Relaxed structures from a DFT study of these cases:
- MoO2Cl2 adsorbed on a full inhibitor layer of butylphosphonic acid (bound by BuPO3H2 + OH* → PC4H10O3* + H2O; 1.4 per nm²) on amorphous WO3 with 4.1 OH per nm² (a model of tungsten's native oxide)
- the reaction O-H* + MoO2Cl2 → O-MoO2Cl* + HCl at a full inhibitor layer of butylphosphonic acid (bound by BuPO3H2 + OH* → PC4H10O3* + H2O; 1.4 per nm²) on amorphous WO3 with 4.1 OH per nm² (a model of tungsten's native oxide)
- the reaction [C4H9O3P]H* + MoO2Cl2 → [C4H9O3P]MoO2Cl* + HCl at a full inhibitor layer of butylphosphonic acid (bound by BuPO3H2 + OH* → PC4H10O3* + H2O; 1.4 per nm²) on amorphous WO3 with 4.1 OH per nm² (a model of tungsten's native oxide)
- MoO2Cl2 adsorbed on a full inhibitor layer of butylphosphonic acid (bound by BuPO3H2 + OH* → PC4H10O3* + H2O; 1.4 per nm²), less one molecule per cell, on amorphous WO3 with 4.1 OH per nm² (a model of tungsten's native oxide)
- the reaction [C4H9O3P]H* + MoO2Cl2 → [C4H9O3P]MoO2Cl* + HCl at a full inhibitor layer of butylphosphonic acid (bound by BuPO3H2 + OH* → PC4H10O3* + H2O; 1.4 per nm²), less one molecule per cell, on amorphous WO3 with 4.1 OH per nm² (a model of tungsten's native oxide)
- the reaction O-H* + MoO2Cl2 → O-MoO2Cl* + HCl at a full inhibitor layer of butylphosphonic acid (bound by BuPO3H2 + OH* → PC4H10O3* + H2O; 1.4 per nm²), less one molecule per cell, on amorphous WO3 with 4.1 OH per nm² (a model of tungsten's native oxide)

They can include metastable forms and reference structures, such as a clean host or a free molecule. Learned potentials proposed many of the starting structures, and made any amorphous part.

A slab (C8Cl2H24MoO81P2W24), relaxed in r2SCAN+rVV10 with the first 41 atoms held:
142
Lattice="13 0 0 -6.5 11.2583 0 0 0 27.5" pbc="T T F"
O 9.265 6.312 6
O 4.03 7.802 6.834
O 5.083 1.396 6.901
O 6.802 7.093 6.995
W 8.525 6.497 7.505
O 9.619 2.319 7.848
W 5.19 7.299 7.954
O -4.59 11.031 8.09
O 8.461 4.839 8.161
O -3.351 7.589 8.39
W 5.209 1.922 8.495
O -0.436 8.037 8.541
O 4.078 3.421 8.591
O 6.772 2.964 8.651
O 0 2.267 8.779
O 4.562 5.848 8.786
O 1.914 5.646 9.039
W 8.707 3.062 9.056
O 5.324 8.605 9.173
O 6.236 0.538 9.312
O -2.498 9.727 9.434
O 3.776 1.086 9.534
O 7.17 6.813 9.628
W -1.751 8.041 9.59
W 3.143 4.679 9.686
W -3.952 10.958 9.659
O -5.116 9.355 10.006
O -2.032 6.262 10.066
O 8.383 1.628 10.191
O 9.856 3.882 10.182
O 2.038 3.284 10.321
W 0.402 2.379 10.407
O 1.269 0.734 10.642
W 6.707 8.163 10.662
O -0.513 4.042 10.75
W 7.045 0.512 11.014
O 11.819 1.503 11.228
O 2.555 7.682 11.188
O 1.342 10.29 11.179
O 3.686 5.254 11.291
O -0.996 8.367 11.286
O 5.702 9.84 11.32
W -1.936 4.957 11.426
O 5.266 7.312 11.631
O 5.402 0.18 11.761
O -3.482 10.405 11.774
O 9.234 5.72 11.989
O 7.75 7.901 12.19
W 5.108 11.237 12.203
W 3.567 7.03 12.383
O 7.244 1.732 12.504
O -1.021 6.088 12.451
O 3.284 1.706 12.552
O 3.448 10.983 12.667
O 0.641 2.655 12.79
O 10.571 3.711 12.768
W 3.886 0.168 12.938
W -0.787 8.166 13.225
W 8.736 6.791 13.34
O -2.722 7.721 13.3
O 1.006 8.762 13.308
O 2.274 6.048 13.466
O 3.59 8.465 13.564
O -1.392 9.733 13.686
O 6.041 11.247 13.703
O 4.585 5.828 14.011
O 7.229 5.941 14.006
O 5.313 0.969 14.229
O 7.962 0.048 14.334
W 6.826 1.911 14.32
W 2.294 9.746 14.322
O 2.641 3.499 14.4
O 6.137 3.501 14.351
O 8.687 2.885 14.531
W 0.774 3.124 14.473
O 9.704 5.465 14.535
O -3.744 10.967 14.491
W 10.234 3.735 14.639
O -0.791 4.05 14.627
O -0.596 7.34 14.828
O 10.951 1.816 14.899
O -4.674 8.187 14.87
W 3.052 5.254 15.029
O 3.98 10.464 15.27
O 0.475 1.68 15.467
W 6.085 5.539 15.482
H -0.856 6.703 15.58
W -4.608 9.81 15.599
W 11.756 0.398 15.665
O 1.264 4.634 15.829
O 1.793 9.103 15.848
O 4.416 4.7 16.137
O 2.715 6.711 16.107
H 2.019 7.395 16.079
O 6.726 10.395 16.07
O 7.077 1.633 16.22
H 0.546 5.18 16.245
O 5.967 7.084 16.195
O 10.414 3.941 16.567
O 7.184 4.698 16.553
O -0.887 5.856 16.821
O -3.676 9.693 17.015
H 4.608 1.2 17.076
H 8.764 6.379 17.278
H 2.765 9.232 17.284
O 11.387 0.717 17.362
H 2.149 1.267 17.422
P -1.723 4.836 17.538
H 7.544 3.706 17.57
P 7.52 1.52 17.7
O 8.786 0.688 17.834
H -2.968 7.477 17.814
C 4.805 1.445 18.125
H 4.89 2.536 18.177
O 7.749 2.953 18.242
C -3.665 6.708 18.152
O -0.724 3.871 18.271
Cl 3.652 9.148 18.251
H -0.372 10.979 18.338
C 6.13 0.794 18.548
C 2.31 1.547 18.467
H 2.295 2.639 18.513
C -2.862 5.53 18.714
H 6.626 6.128 18.723
H -1.182 3.214 18.842
H 7.963 8.228 18.769
C 3.629 0.983 18.978
H 1.461 1.171 19.044
H 9.495 4.71 19.048
H -2.913 11.148 18.97
Mo 10.409 0.577 19.199
C 8.38 7.306 19.185
O 10.637 2.223 19.544
H 6.312 0.916 19.619
H -2.262 5.85 19.573
C 7.24 6.381 19.59
O 5.263 11.071 19.84
H 3.79 1.287 20.017
H 7.599 5.448 20.03
H -4.046 7.605 20.069
H 6.595 6.863 20.326
Cl 2.364 11.248 20.783

A slab (C8ClH23MoO81P2W24), relaxed in r2SCAN+rVV10 with the first 41 atoms held:
140
Lattice="13 0 0 -6.5 11.2583 0 0 0 27.5" pbc="T T F"
O 9.265 6.312 6
O 4.03 7.802 6.834
O 5.083 1.396 6.901
O 6.802 7.093 6.995
W 8.525 6.497 7.505
O 9.619 2.319 7.848
W 5.19 7.299 7.954
O -4.59 11.031 8.09
O 8.461 4.839 8.161
O -3.351 7.589 8.39
W 5.209 1.922 8.495
O -0.436 8.037 8.541
O 4.078 3.421 8.591
O 6.772 2.964 8.651
O 0 2.267 8.779
O 4.562 5.848 8.786
O 1.914 5.646 9.039
W 8.707 3.062 9.056
O 5.324 8.605 9.173
O 6.236 0.538 9.312
O -2.498 9.727 9.434
O 3.776 1.086 9.534
O 7.17 6.813 9.628
W -1.751 8.041 9.59
W 3.143 4.679 9.686
W -3.952 10.958 9.659
O -5.116 9.355 10.006
O -2.032 6.262 10.066
O 8.383 1.628 10.191
O 9.856 3.882 10.182
O 2.038 3.284 10.321
W 0.402 2.379 10.407
O 1.269 0.734 10.642
W 6.707 8.163 10.662
O -0.513 4.042 10.75
W 7.045 0.512 11.014
O 11.819 1.503 11.228
O 2.555 7.682 11.188
O 1.342 10.29 11.179
O 3.686 5.254 11.291
O -0.996 8.367 11.286
O 5.702 9.84 11.313
W -1.935 4.959 11.425
O 5.266 7.311 11.631
O 5.404 0.187 11.767
O -3.48 10.406 11.778
O 9.234 5.721 11.995
O 7.747 7.898 12.192
W 5.115 11.235 12.205
W 3.567 7.029 12.382
O 7.255 1.735 12.504
O -1.022 6.091 12.451
O 3.286 1.701 12.57
O 3.456 10.982 12.661
O 0.648 2.666 12.787
O 10.566 3.714 12.765
W 3.887 0.161 12.95
W -0.771 8.17 13.224
W 8.738 6.795 13.342
O -2.728 7.723 13.315
O 1.005 8.757 13.288
O 2.287 6.048 13.474
O 3.592 8.462 13.564
O -1.391 9.732 13.686
O 6.057 11.226 13.703
O 4.598 5.828 14.029
O 7.237 5.937 14.026
O 5.325 0.966 14.233
O 7.962 0.037 14.347
W 6.842 1.9 14.314
W 2.301 9.733 14.341
O 2.646 3.506 14.418
O 6.156 3.491 14.363
O 8.697 2.875 14.549
W 0.784 3.138 14.47
O 9.708 5.461 14.544
O -3.739 10.966 14.507
W 10.244 3.736 14.635
O -0.788 4.06 14.622
O 10.965 1.808 14.833
O -0.594 7.343 14.826
O -4.697 8.203 14.871
W 3.061 5.272 15.051
O 3.98 10.461 15.27
O 0.477 1.693 15.461
W 6.09 5.525 15.493
W 11.75 0.408 15.647
H -0.859 6.708 15.574
W -4.621 9.817 15.612
O 1.264 4.665 15.821
O 1.776 9.058 15.827
O 4.428 4.676 16.142
O 2.767 6.724 16.123
H 2.181 7.518 16.143
O 6.719 10.42 16.096
O 7.087 1.611 16.231
H 0.546 5.215 16.232
O 5.97 7.062 16.219
O 10.44 3.905 16.573
O 7.186 4.676 16.576
O -0.896 5.854 16.817
O -3.692 9.681 17.029
H 4.606 1.293 17.072
O 11.327 0.785 17.32
H 8.801 6.315 17.339
H 2.129 1.39 17.411
H 7.573 3.745 17.531
P -1.682 4.798 17.535
P 7.502 1.552 17.706
O 8.765 0.676 17.872
H -2.935 7.417 17.873
C 4.798 1.537 18.122
H 4.902 2.627 18.172
O 7.816 2.972 18.217
O -0.635 3.848 18.212
C -3.622 6.638 18.211
C 2.304 1.691 18.447
H -0.418 11.044 18.361
H 2.323 2.784 18.467
C 6.104 0.861 18.566
H -0.999 3.143 18.8
C -2.8 5.46 18.751
H 6.678 6.04 18.783
H 8.009 8.144 18.86
H 3.543 0.007 18.96
C 3.607 1.099 18.968
H 1.447 1.36 19.038
H 9.565 4.638 19.093
Mo 10.315 0.642 19.155
C 8.429 7.217 19.26
O 4.582 10.449 19.482
H 6.278 0.99 19.637
H -2.183 5.779 19.597
O 11.299 1.927 19.694
C 7.292 6.282 19.652
H 3.768 1.401 20.008
H 7.656 5.344 20.078
H -3.993 7.5 20.147
H 6.646 6.75 20.397
Cl 8.771 0.678 20.854

A slab (C4Cl2H15MoO79PW24), relaxed in r2SCAN+rVV10 with the first 41 atoms held:
126
Lattice="13 0 0 -6.5 11.2583 0 0 0 27.5" pbc="T T F"
O 9.265 6.312 6
O 4.03 7.802 6.834
O 5.083 1.396 6.901
O 6.802 7.093 6.995
W 8.525 6.497 7.505
O 9.619 2.319 7.848
W 5.19 7.299 7.954
O -4.59 11.031 8.09
O 8.461 4.839 8.161
O -3.351 7.589 8.39
W 5.209 1.922 8.495
O -0.436 8.037 8.541
O 4.078 3.421 8.591
O 6.772 2.964 8.651
O 0 2.267 8.779
O 4.562 5.848 8.786
O 1.914 5.646 9.039
W 8.707 3.062 9.056
O 5.324 8.605 9.173
O 6.236 0.538 9.312
O -2.498 9.727 9.434
O 3.776 1.086 9.534
O 7.17 6.813 9.628
W -1.751 8.041 9.59
W 3.143 4.679 9.686
W -3.952 10.958 9.659
O -5.116 9.355 10.006
O -2.032 6.262 10.066
O 8.383 1.628 10.191
O 9.856 3.882 10.182
O 2.038 3.284 10.321
W 0.402 2.379 10.407
O 1.269 0.734 10.642
W 6.707 8.163 10.662
O -0.513 4.042 10.75
W 7.045 0.512 11.014
O 11.819 1.503 11.228
O 2.555 7.682 11.188
O 1.342 10.29 11.179
O 3.686 5.254 11.291
O -0.996 8.367 11.286
O 5.677 9.828 11.313
W -1.931 4.959 11.424
O 5.262 7.302 11.635
O 5.384 0.178 11.74
O -3.495 10.387 11.761
O 9.236 5.719 11.986
O 7.73 7.876 12.204
W 5.092 11.233 12.197
O -1.014 6.093 12.448
W 3.571 7.044 12.38
O 7.282 1.65 12.533
O 3.26 1.692 12.548
O 3.436 10.997 12.693
O 0.63 2.653 12.781
O 10.582 3.709 12.753
W 3.879 0.157 12.919
W -0.742 8.174 13.216
W 8.766 6.789 13.346
O -2.72 7.719 13.29
O 1.016 8.783 13.308
O 2.303 6.062 13.499
O 3.592 8.471 13.562
O -1.393 9.72 13.673
O 6.054 11.238 13.672
O 7.244 5.893 14.036
O 4.603 5.848 14.073
O 5.281 0.948 14.223
W 6.786 1.892 14.342
O 6.103 3.495 14.313
O 2.615 3.526 14.384
W 2.321 9.763 14.381
O 7.946 0.047 14.465
O 8.676 2.892 14.481
W 0.768 3.122 14.461
O 9.715 5.459 14.527
O -3.746 10.936 14.47
W 10.229 3.711 14.619
O -0.788 4.054 14.625
O -0.59 7.335 14.824
O 10.959 1.815 14.859
O -4.666 8.151 14.889
W 3.002 5.269 15.085
O 3.99 10.468 15.289
W 6.038 5.493 15.408
O 0.495 1.668 15.455
H -0.866 6.69 15.542
W -4.598 9.791 15.593
W 11.789 0.409 15.653
O 1.811 9.03 15.843
O 1.253 4.62 15.868
O 6.731 10.373 16.043
O 4.382 4.655 16.127
O 7.028 1.841 16.227
O 2.716 6.709 16.164
O 6.046 6.967 16.249
H 2.168 7.538 16.178
H 0.524 5.153 16.299
H 7.11 3.514 16.603
O 10.369 3.897 16.553
O 7.068 4.503 16.596
H 7.662 1.276 16.715
O -0.897 5.776 16.854
O -3.68 9.704 17.017
H 8.673 6.233 17.188
O 11.451 0.757 17.33
P -1.776 4.778 17.546
H -3.079 7.392 17.638
O 8.858 0.543 17.764
C -3.764 6.637 18.033
O -0.849 3.78 18.324
H 7.768 8.117 18.495
C -2.943 5.513 18.671
H -1.335 3.06 18.787
H 6.651 5.878 18.806
Mo 10.034 0.376 18.977
H 9.42 4.703 19.04
C 8.273 7.3 19.017
Cl 4.824 9.74 19.037
O 10.59 1.894 19.508
H -2.361 5.887 19.521
C 7.224 6.361 19.599
H -4.15 7.767 19.822
H 7.67 5.578 20.217
H 6.525 6.91 20.231
Cl 2.264 11.001 20.736

A slab (C4Cl2H15MoO79PW24), relaxed in r2SCAN+rVV10 with the first 41 atoms held:
126
Lattice="13 0 0 -6.5 11.2583 0 0 0 27.5" pbc="T T F"
O 9.265 6.312 6
O 4.03 7.802 6.834
O 5.083 1.396 6.901
O 6.802 7.093 6.995
W 8.525 6.497 7.505
O 9.619 2.319 7.848
W 5.19 7.299 7.954
O -4.59 11.031 8.09
O 8.461 4.839 8.161
O -3.351 7.589 8.39
W 5.209 1.922 8.495
O -0.436 8.037 8.541
O 4.078 3.421 8.591
O 6.772 2.964 8.651
O 0 2.267 8.779
O 4.562 5.848 8.786
O 1.914 5.646 9.039
W 8.707 3.062 9.056
O 5.324 8.605 9.173
O 6.236 0.538 9.312
O -2.498 9.727 9.434
O 3.776 1.086 9.534
O 7.17 6.813 9.628
W -1.751 8.041 9.59
W 3.143 4.679 9.686
W -3.952 10.958 9.659
O -5.116 9.355 10.006
O -2.032 6.262 10.066
O 8.383 1.628 10.191
O 9.856 3.882 10.182
O 2.038 3.284 10.321
W 0.402 2.379 10.407
O 1.269 0.734 10.642
W 6.707 8.163 10.662
O -0.513 4.042 10.75
W 7.045 0.512 11.014
O 11.819 1.503 11.228
O 2.555 7.682 11.188
O 1.342 10.29 11.179
O 3.686 5.254 11.291
O -0.996 8.367 11.286
O 5.669 9.829 11.309
W -1.926 4.962 11.417
O 5.264 7.299 11.635
O 5.379 0.175 11.736
O -3.498 10.371 11.764
O 9.232 5.731 11.976
O 7.732 7.879 12.206
W 5.094 11.232 12.205
O -1.014 6.093 12.449
W 3.571 7.045 12.382
O 7.271 1.642 12.537
O 3.253 1.674 12.545
O 0.644 2.676 12.737
O 10.557 3.706 12.729
O 3.437 10.999 12.713
W 3.881 0.142 12.913
W -0.717 8.18 13.215
W 8.773 6.787 13.342
O -2.72 7.718 13.326
O 1.022 8.784 13.297
O 2.319 6.066 13.506
O 3.602 8.478 13.56
O -1.387 9.719 13.674
O 6.072 11.217 13.665
O 4.621 5.847 14.087
O 7.251 5.904 14.056
O 5.271 0.949 14.222
W 6.783 1.883 14.347
O 6.119 3.492 14.339
W 0.774 3.14 14.422
O 2.632 3.526 14.36
W 2.359 9.777 14.397
O 7.92 0.03 14.485
O 8.66 2.877 14.488
O 9.708 5.447 14.518
O -3.758 10.919 14.474
W 10.22 3.692 14.591
O -0.792 4.056 14.593
O 10.958 1.813 14.77
O -0.559 7.332 14.826
O -4.704 8.193 14.894
W 3.023 5.252 15.089
O 3.958 10.493 15.347
O 0.495 1.684 15.398
W 6.051 5.498 15.428
H -0.854 6.674 15.511
W -4.62 9.812 15.608
W 11.779 0.458 15.671
O 1.261 4.611 15.842
O 1.828 8.984 15.819
O 4.4 4.636 16.134
O 6.722 10.398 16.062
O 2.732 6.68 16.183
H 2.174 7.502 16.182
O 6.983 1.806 16.252
H 0.526 5.13 16.293
O 6.043 6.972 16.268
O 10.371 3.855 16.521
O 7.091 4.52 16.621
H 7.237 0.998 16.716
H 7.13 3.541 16.678
O -0.852 5.693 16.877
O -3.67 9.704 17.043
Cl -0.725 9.968 17.059
O 11.522 0.978 17.284
H 8.845 6.296 17.32
Cl 2.859 1.429 17.463
P -1.718 4.656 17.528
H -2.836 7.334 17.856
H -1.087 2.627 18.023
O -0.829 3.554 18.215
C -3.565 6.593 18.194
Mo -2.166 11.179 18.35
C -2.811 5.371 18.734
H 6.775 5.993 18.835
H 8.1 8.14 18.811
O 5.428 0.969 19.068
H 9.507 4.582 19.06
C 8.513 7.222 19.237
H -2.192 5.647 19.594
O -2.8 10.301 19.628
C 7.374 6.318 19.688
H -3.888 7.538 20.099
H 7.735 5.425 20.203
H 6.714 6.844 20.38

A slab (C4Cl2H15MoO79PW24), relaxed in r2SCAN+rVV10 with the first 41 atoms held:
126
Lattice="13 0 0 -6.5 11.2583 0 0 0 27.5" pbc="T T F"
O 9.265 6.312 6
O 4.03 7.802 6.834
O 5.083 1.396 6.901
O 6.802 7.093 6.995
W 8.525 6.497 7.505
O 9.619 2.319 7.848
W 5.19 7.299 7.954
O -4.59 11.031 8.09
O 8.461 4.839 8.161
O -3.351 7.589 8.39
W 5.209 1.922 8.495
O -0.436 8.037 8.541
O 4.078 3.421 8.591
O 6.772 2.964 8.651
O 0 2.267 8.779
O 4.562 5.848 8.786
O 1.914 5.646 9.039
W 8.707 3.062 9.056
O 5.324 8.605 9.173
O 6.236 0.538 9.312
O -2.498 9.727 9.434
O 3.776 1.086 9.534
O 7.17 6.813 9.628
W -1.751 8.041 9.59
W 3.143 4.679 9.686
W -3.952 10.958 9.659
O -5.116 9.355 10.006
O -2.032 6.262 10.066
O 8.383 1.628 10.191
O 9.856 3.882 10.182
O 2.038 3.284 10.321
W 0.402 2.379 10.407
O 1.269 0.734 10.642
W 6.707 8.163 10.662
O -0.513 4.042 10.75
W 7.045 0.512 11.014
O 11.819 1.503 11.228
O 2.555 7.682 11.188
O 1.342 10.29 11.179
O 3.686 5.254 11.291
O -0.996 8.367 11.286
O 5.673 9.834 11.31
W -1.926 4.965 11.418
O 5.262 7.306 11.638
O 5.383 0.17 11.739
O -3.496 10.373 11.761
O 9.243 5.73 11.981
O 7.739 7.871 12.197
W 5.095 11.233 12.208
O -1.006 6.094 12.448
W 3.571 7.046 12.381
O 3.254 1.679 12.537
O 7.271 1.654 12.528
O 0.632 2.651 12.75
O 10.571 3.702 12.728
O 3.438 10.982 12.726
W 3.875 0.147 12.917
W -0.72 8.176 13.215
W 8.775 6.789 13.349
O -2.707 7.71 13.325
O 1.025 8.789 13.331
O 2.299 6.058 13.489
O 3.587 8.469 13.571
O -1.385 9.716 13.673
O 6.076 11.219 13.663
O 7.244 5.896 14.035
O 4.601 5.854 14.068
O 5.271 0.951 14.217
W 6.769 1.908 14.334
O 2.62 3.522 14.339
O 6.087 3.51 14.301
W 0.765 3.12 14.432
W 2.357 9.798 14.392
O 7.933 0.049 14.463
O 8.66 2.88 14.455
O 9.708 5.44 14.521
O -3.75 10.933 14.475
W 10.22 3.684 14.584
O -0.787 4.055 14.598
O 10.972 1.813 14.775
O -0.553 7.325 14.83
O -4.704 8.168 14.866
W 3 5.245 15.063
O 3.965 10.495 15.329
O 0.507 1.673 15.431
W 6.037 5.507 15.403
H -0.865 6.652 15.487
W -4.626 9.797 15.59
W 11.786 0.451 15.684
O 1.264 4.577 15.86
O 1.845 9.059 15.875
O 4.378 4.663 16.122
O 2.666 6.681 16.148
H 2.076 7.469 16.093
O 6.712 10.394 16.071
O 7 1.864 16.216
O 6.04 6.982 16.245
H 0.528 5.093 16.311
O 10.353 3.834 16.519
H 7.112 3.533 16.609
O 7.067 4.52 16.591
H 7.502 1.186 16.718
O -0.86 5.655 16.892
O -3.701 9.669 17.008
O 11.499 0.961 17.295
H 8.795 6.231 17.274
P -1.747 4.632 17.536
O 8.278 0.003 17.623
H -2.906 7.305 17.779
H -1.141 2.602 18.046
C -3.623 6.563 18.139
Cl 3.938 8.84 18.171
O -0.888 3.526 18.254
Cl 0.093 8.473 18.273
Mo 1.918 9.785 18.449
C -2.855 5.368 18.717
H 8.014 8.107 18.695
H 6.728 5.941 18.804
H 9.471 4.578 19.062
C 8.444 7.215 19.158
H -2.243 5.674 19.573
C 7.318 6.311 19.644
H -3.964 7.571 20.008
O 1.915 10.203 20.067
H 7.693 5.446 20.196
H 6.648 6.854 20.312

A slab (C4Cl2H15MoO79PW24), relaxed in r2SCAN+rVV10 with the first 41 atoms held:
126
Lattice="13 0 0 -6.5 11.2583 0 0 0 27.5" pbc="T T F"
O 9.265 6.312 6
O 4.03 7.802 6.834
O 5.083 1.396 6.901
O 6.802 7.093 6.995
W 8.525 6.497 7.505
O 9.619 2.319 7.848
W 5.19 7.299 7.954
O -4.59 11.031 8.09
O 8.461 4.839 8.161
O -3.351 7.589 8.39
W 5.209 1.922 8.495
O -0.436 8.037 8.541
O 4.078 3.421 8.591
O 6.772 2.964 8.651
O 0 2.267 8.779
O 4.562 5.848 8.786
O 1.914 5.646 9.039
W 8.707 3.062 9.056
O 5.324 8.605 9.173
O 6.236 0.538 9.312
O -2.498 9.727 9.434
O 3.776 1.086 9.534
O 7.17 6.813 9.628
W -1.751 8.041 9.59
W 3.143 4.679 9.686
W -3.952 10.958 9.659
O -5.116 9.355 10.006
O -2.032 6.262 10.066
O 8.383 1.628 10.191
O 9.856 3.882 10.182
O 2.038 3.284 10.321
W 0.402 2.379 10.407
O 1.269 0.734 10.642
W 6.707 8.163 10.662
O -0.513 4.042 10.75
W 7.045 0.512 11.014
O 11.819 1.503 11.228
O 2.555 7.682 11.188
O 1.342 10.29 11.179
O 3.686 5.254 11.291
O -0.996 8.367 11.286
O 5.666 9.844 11.297
W -1.926 4.964 11.42
O 5.262 7.311 11.637
O 5.391 0.167 11.746
O -3.492 10.381 11.762
O 9.238 5.725 11.979
O 7.736 7.87 12.199
W 5.099 11.236 12.205
O -1.003 6.095 12.442
W 3.563 7.035 12.382
O 7.256 1.688 12.514
O 3.263 1.679 12.568
O 0.645 2.672 12.746
O 10.569 3.703 12.722
O 3.435 10.977 12.738
W 3.88 0.141 12.927
W -0.707 8.172 13.216
W 8.774 6.783 13.35
O -2.71 7.704 13.308
O 1.036 8.803 13.345
O 2.273 6.122 13.503
O 3.611 8.496 13.547
O 6.104 11.217 13.637
O -1.385 9.705 13.679
O 7.227 5.877 14.024
O 4.573 5.901 14.097
O 5.297 0.945 14.214
W 6.786 1.909 14.323
O 6.076 3.506 14.348
W 2.414 9.833 14.341
O 7.95 0.066 14.419
O 8.667 2.869 14.449
W 0.791 3.145 14.428
O 2.604 3.598 14.372
O 9.703 5.434 14.521
O -3.725 10.924 14.486
W 10.231 3.682 14.586
O -0.792 4.055 14.598
O 10.996 1.812 14.745
O -0.57 7.297 14.808
O -4.693 8.153 14.872
W 2.928 5.379 15.15
O 3.998 10.521 15.297
O 0.536 1.681 15.419
W 6.008 5.487 15.381
H -0.882 6.657 15.5
W -4.606 9.784 15.595
W 11.825 0.474 15.674
O 1.228 4.611 15.892
O 1.92 9.121 15.862
O 6.733 10.395 16.054
O 7.026 1.806 16.225
O 4.346 4.748 16.16
O 2.536 6.757 16.193
O 6.087 6.982 16.229
H 0.462 5.09 16.346
O 10.318 3.786 16.522
H 7.089 3.526 16.649
O 7.031 4.505 16.585
H 7.478 1.08 16.669
O -0.916 5.6 16.873
O -3.697 9.66 17.02
H 8.766 6.219 17.23
H 5.278 7.894 17.197
O 11.514 0.987 17.276
O -0.023 8.058 17.445
P -1.799 4.6 17.549
Mo 1.636 8.128 17.649
H -2.938 7.291 17.759
Cl 4.546 8.668 18
H -1.171 2.581 18.071
C -3.667 6.554 18.104
O -0.958 3.509 18.304
H 7.937 8.086 18.617
O 1.846 9.518 18.576
C -2.916 5.36 18.704
H 6.7 5.878 18.775
H 9.402 4.579 19.052
Cl 1.985 6.422 19.126
C 8.379 7.212 19.102
H -2.308 5.67 19.561
C 7.267 6.302 19.607
H -4.041 7.601 19.947
H 7.652 5.473 20.204
H 6.569 6.857 20.236

A slab (C4ClH14MoO79PW24), relaxed in r2SCAN+rVV10 with the first 41 atoms held:
124
Lattice="13 0 0 -6.5 11.2583 0 0 0 27.5" pbc="T T F"
O 9.265 6.312 6
O 4.03 7.802 6.834
O 5.083 1.396 6.901
O 6.802 7.093 6.995
W 8.525 6.497 7.505
O 9.619 2.319 7.848
W 5.19 7.299 7.954
O -4.59 11.031 8.09
O 8.461 4.839 8.161
O -3.351 7.589 8.39
W 5.209 1.922 8.495
O -0.436 8.037 8.541
O 4.078 3.421 8.591
O 6.772 2.964 8.651
O 0 2.267 8.779
O 4.562 5.848 8.786
O 1.914 5.646 9.039
W 8.707 3.062 9.056
O 5.324 8.605 9.173
O 6.236 0.538 9.312
O -2.498 9.727 9.434
O 3.776 1.086 9.534
O 7.17 6.813 9.628
W -1.751 8.041 9.59
W 3.143 4.679 9.686
W -3.952 10.958 9.659
O -5.116 9.355 10.006
O -2.032 6.262 10.066
O 8.383 1.628 10.191
O 9.856 3.882 10.182
O 2.038 3.284 10.321
W 0.402 2.379 10.407
O 1.269 0.734 10.642
W 6.707 8.163 10.662
O -0.513 4.042 10.75
W 7.045 0.512 11.014
O 11.819 1.503 11.228
O 2.555 7.682 11.188
O 1.342 10.29 11.179
O 3.686 5.254 11.291
O -0.996 8.367 11.286
O 5.668 9.84 11.312
W -1.927 4.966 11.42
O 5.262 7.304 11.63
O 5.388 0.18 11.745
O -3.491 10.384 11.763
O 9.238 5.728 11.983
O 7.734 7.871 12.197
W 5.092 11.236 12.212
O -1.008 6.093 12.45
W 3.569 7.037 12.376
O 3.259 1.688 12.545
O 7.28 1.663 12.53
O 10.568 3.704 12.731
O 3.434 10.97 12.748
O 0.644 2.66 12.756
W 3.875 0.154 12.924
W -0.719 8.183 13.221
O -2.714 7.718 13.313
O 1.03 8.798 13.335
W 8.773 6.79 13.352
O 2.296 6.054 13.462
O 3.602 8.471 13.563
O -1.385 9.724 13.674
O 6.082 11.223 13.656
O 4.6 5.871 14.072
O 7.237 5.911 14.053
O 5.285 0.96 14.214
W 6.788 1.905 14.331
O 6.11 3.507 14.334
W 0.781 3.129 14.438
O 2.629 3.525 14.375
W 2.39 9.803 14.369
O 7.933 0.038 14.462
O 8.674 2.875 14.477
O 9.708 5.445 14.518
O -3.744 10.943 14.48
W 10.234 3.691 14.591
O -0.782 4.058 14.599
O 10.983 1.818 14.776
O -0.576 7.34 14.831
O -4.7 8.177 14.869
W 2.994 5.283 15.069
O 3.973 10.506 15.329
O 0.515 1.679 15.435
W 6.027 5.518 15.421
H -0.855 6.68 15.524
W -4.623 9.804 15.594
W 11.797 0.464 15.699
O 1.256 4.613 15.85
O 1.904 9.046 15.864
O 4.379 4.669 16.119
O 2.649 6.709 16.12
O 6.716 10.405 16.073
O 7.02 1.82 16.236
H 0.511 5.13 16.289
O 6.002 6.996 16.258
O 10.372 3.862 16.524
H 7.139 3.564 16.645
O 7.073 4.543 16.61
H 7.463 1.082 16.668
O -0.851 5.701 16.872
O -3.701 9.678 17.012
O 11.5 0.991 17.298
H 8.811 6.244 17.282
P -1.724 4.672 17.53
Mo 2.439 7.992 17.648
H -2.903 7.337 17.79
O 3.505 9.254 17.981
H -1.105 2.65 18.051
C -3.61 6.584 18.146
O -0.839 3.575 18.231
O 0.948 8.362 18.329
C -2.822 5.401 18.722
H 7.997 8.1 18.704
H 6.756 5.906 18.829
Cl 3.217 6.327 18.998
H 9.518 4.605 19.079
C 8.447 7.219 19.168
H -2.201 5.718 19.566
C 7.342 6.295 19.663
H -3.963 7.59 20.014
H 7.737 5.443 20.223
H 6.661 6.829 20.327
